Formula & Case & Method & Remark & Average a-axis dynamical effective charge of titanium [e] & Mean Ti BEC along b [e] & Average c-axis Born charge of titanium [e] & Average a-axis dynamical effective charge of silicon [e] & Mean Si BEC along b [e] & Average c-axis Born charge of silicon [e] \\
\hline
(001)-oriented anatase TiO2/SiO2 superlattice & 5/1 periodicity in cation planes, stress-free I-4m2 structure, ideal anatase frame with a ≤ b & PBEsol on r2SCAN+rVV10 geometries & not checked against measurements; functionals give different space groups & 6.36 & 6.36 & 5.32 & 4.03 & 4.03 & 4.53 \\